DFT results

* the aqueous cleavage of the Zr-N bond of ZrF3-NHZr(OH)3 (a cluster model of the oxidised surface of a nitride of Zr) by water, 3 further explicit waters, in pure water, hydrolysis: LC-ωPBE-D3(BJ)/SMD//B3LYP-D4 (remark: this method missed its lab check; the change with temperature is unreliable; the metal has fewer neighbors than in many solids, so may react far more easily than its film; the metal may hold too few waters; ωB97M-V's barriers on metals are below measured ones; forms with a further bridge, which can be much lower, were left out) log10 of the Eyring rate constant per bond (s⁻¹) in pure water at 80 °C 1.2, log10 of the Eyring rate constant per bond (s⁻¹) in pure water at 160 °C 3.4
* NH$_3$-mediated water attack that cleaves the Si–C bond of SiF$_3$-CH$_3$ (a molecular model of a low-κ organosilicate) in aqueous solution, 3 added explicit waters, c(etchant) = 1 mol/L, along the associative path: r2SCAN-D4/SMD//B3LYP-D4 (remark: this method missed its lab check; the change with temperature is unreliable) log10 of the per-bond transition state theory rate in s⁻¹ at 80 °C in 1 M etchant -6.6
* the aqueous cleavage of the Si-H bond of SiH-H on an edge of a ten-atom cage cut from silicon and capped with H, as on a (100) face (a cluster model of silicon) by water, 3 further explicit waters, in pure water, direct path with no adduct: PBE0-D3(BJ)/SMD//B3LYP-D4 (remark: this method missed its lab check; the change with temperature is unreliable) log10 of the Eyring rate constant per bond (s⁻¹) in pure water at 80 °C -6.3, log10 of the Eyring rate constant per bond (s⁻¹) in pure water at 160 °C -4.4
* the aqueous cleavage of the Hf-N bond of Hf(OH)3-NH2 (a cluster model of the oxidised surface of a nitride of Hf) by H2O2 (keeping its O-O bond), 3 further explicit waters, etchant at 1 mol/L, a path on which the metal first binds the new group: PBE0-D3(BJ)/SMD//B3LYP-D4 (remark: this method missed its lab check; the change with temperature is unreliable; the metal has fewer neighbors than in many solids, so may react far more easily than its film; the metal may hold too few waters; ωB97M-V's barriers on metals are below measured ones) log10 of the per-bond transition state theory rate in s⁻¹ at 80 °C in 1 M etchant 5.7
* aqueous cleavage of the Ga-N bond of [Ga(OH)3-NH2]⁻ (a cluster model of GaN in an alkali) by acid hydrolysis with H3O⁺, hydrolysis reaction, 3 additional explicit waters, etchant concentration 1 mol/L: LC-ωPBE-D3(BJ)/SMD//B3LYP-D4 (remark: this method missed its lab check; the change with temperature is unreliable; the metal has fewer neighbors than in many solids, so may react far more easily than its film; the metal may hold too few waters; ωB97M-V's barriers on metals are below measured ones) log10 of the per-bond transition state theory rate in s⁻¹ at 80 °C in 1 M etchant 6.5, log10 of the per-bond transition state theory rate in s⁻¹ at 160 °C in 1 M etchant 7.7
* the aqueous oxidation of the Si-As bond of Si(OH)3-AsH2 (a cluster model of arsenic-doped silicon) by peracetic acid, 3 further explicit waters, etchant at 1 mol/L, multistep oxidation: PBE0-D3(BJ)/SMD//B3LYP-D4 (remark: this method missed its lab check; the change with temperature is unreliable; B3LYP-D4 and ωB97M-V disagree, so the saddle may be misplaced) log10 of the per-bond transition state theory rate in s⁻¹ at 80 °C in 1 M etchant 1.4
* Si-N bond scission by aqueous H$_3$PO$_4$ in Si(NH$_2$)$_2$(OH)-NHSiH$_3$ (a model cluster for Si3N4), 3 added explicit waters, c(etchant) = 1 mol/L, along the associative path: PBE0-D3(BJ)/SMD//B3LYP-D4 (remark: this method missed its lab check; the change with temperature is unreliable; probably overstates the barrier, as another protonated group would leave first; ωB97M-V's Si-N barriers are far below those from measured etch rates) log10 of the per-bond transition state theory rate in s⁻¹ at 80 °C in 1 M etchant 5.3, log10 of the per-bond transition state theory rate in s⁻¹ at 160 °C in 1 M etchant 6.6
* the aqueous cleavage of the Si-C bond of SiF3-CH3 (a cluster model of a low-k organosilicate) by F⁻ with NH4⁺, 3 further explicit waters, etchant at 1 mol/L, its parts already together, associative path: PBE0-D3(BJ)/SMD//B3LYP-D4 (remark: this method missed its lab check; the change with temperature is unreliable) log10 k (Eyring, per bond, k in s⁻¹, 80 °C, 1 M preassociated etchant) -7.3